First-principles data

With CCSD(T)-corrected RPA+rSE//r²SCAN+rVV10, we obtain for CO on the fully Si–H terminated Si(111) surface (non-dissociative adsorption, θ = 0.87 nm⁻²) (remark: not checked against measurements) an adsorption energy, negative when adsorption is favourable of -0.07 eV.
With ωB97M-V//r²SCAN+rVV10, we obtain for CF4 adsorbed on bare α-quartz SiO2(0001), closed by siloxane bridges (coverage 0.70 per nm², intact) (remark: not checked against measurements) an adsorption energy, negative when adsorption is favourable of -0.21 eV.
With ωB97M-V//r²SCAN+rVV10, we obtain for atomic O adsorbed on aminated monoclinic HfO2(001), with 3.8 bridging NH2 and 3.8 bridging OH per nm² (θ = 0.95 nm⁻²) (remark: not checked against measurements; the surface is metastable, as it has a lower form; at best metastable, as a reacted form is lower in r2SCAN+rVV10; a bond of the surface opens) an adsorption energy, negative when adsorption is favourable of -3.01 eV and an adsorption energy relative to ½ O₂ of -0.33 eV.